Simulation summary

With r2SCAN+SOC, we obtain for monoclinic TaNbMoP3(010) [Cm, #8] (slab thickness = 9.8 Å) an electron work function of 4.3 eV.